## beta-LiAsSe2
r²SCAN results
remark: signs depend on the cell's orientation
linear EO (Pockels) coefficient r11: -3.85 pm/V
linear EO (Pockels) coefficient r62: 1.55 pm/V
linear EO (Pockels) coefficient r21: 0.98 pm/V
linear EO (Pockels) coefficient r42: 0.56 pm/V

## cubic GaAl3As4 in P-43m
r²SCAN results
remark: signs depend on the cell's orientation
linear EO (Pockels) coefficient r41: -1.35 pm/V

## orthorhombic silicon monoselenide in Cmc2_1
r2SCAN and r2SCAN+rVV10 results
remark: signs depend on the cell's orientation
linear EO (Pockels) coefficient r33: 96.4 pm/V
linear EO (Pockels) coefficient r23: 5.42 pm/V
linear EO (Pockels) coefficient r51: 2.13 pm/V
linear EO (Pockels) coefficient r13: 2.04 pm/V
linear EO (Pockels) coefficient r42: 1.06 pm/V

## monoclinic SrCa(O2)2 in C2
r²SCAN results
remark: signs depend on the cell's orientation
linear EO (Pockels) coefficient r61: 0.05 pm/V
linear EO (Pockels) coefficient r12: 0.00 pm/V

## orthorhombic Sr2C3 in Fdd2
r²SCAN results
remark: signs depend on the cell's orientation
linear EO (Pockels) coefficient r33: 4.18 pm/V
linear EO (Pockels) coefficient r42: 2.66 pm/V
linear EO (Pockels) coefficient r23: 2.35 pm/V
linear EO (Pockels) coefficient r13: 1.75 pm/V
linear EO (Pockels) coefficient r51: 0.99 pm/V

## hexagonal Sr7H12Br2 in P-6
r²SCAN results
remark: signs depend on the cell's orientation
linear EO (Pockels) coefficient r11: -0.19 pm/V
linear EO (Pockels) coefficient r22: -0.07 pm/V

## orthorhombic BaZn2(BO3)2 in P2_12_12_1
r²SCAN results
remark: signs depend on the cell's orientation
linear EO (Pockels) coefficient r41: 1.74 pm/V
linear EO (Pockels) coefficient r63: 0.19 pm/V
linear EO (Pockels) coefficient r52: -0.05 pm/V

## Y2Ag2Te3Se in Cm
r2SCAN and r2SCAN+rVV10 results
remark: signs depend on the cell's orientation
linear EO (Pockels) coefficient r13: -0.52 pm/V
linear EO (Pockels) coefficient r42: -0.25 pm/V
linear EO (Pockels) coefficient r62: 0.17 pm/V
linear EO (Pockels) coefficient r21: -0.07 pm/V

## sulvanite-type Cu3VTe4 in P-43m
r2SCAN and r2SCAN+rVV10 results
remark: signs depend on the cell's orientation
linear EO (Pockels) coefficient r41: 0.51 pm/V

## AgBC4N4 in P-43m
r²SCAN results
remark: signs depend on the cell's orientation
linear EO (Pockels) coefficient r41: 0.36 pm/V

## rhombohedral ZnGaPS in R3m
r²SCAN results
remark: signs depend on the cell's orientation
linear EO (Pockels) coefficient r33: -1.82 pm/V
linear EO (Pockels) coefficient r22: 1.25 pm/V
linear EO (Pockels) coefficient r51: 1.06 pm/V
linear EO (Pockels) coefficient r13: 0.96 pm/V

## monoclinic Ag2Ga2Te3Se in C2
r2SCAN and r2SCAN+rVV10 results
remark: signs depend on the cell's orientation
linear EO (Pockels) coefficient r41: -4.02 pm/V
linear EO (Pockels) coefficient r22: -0.89 pm/V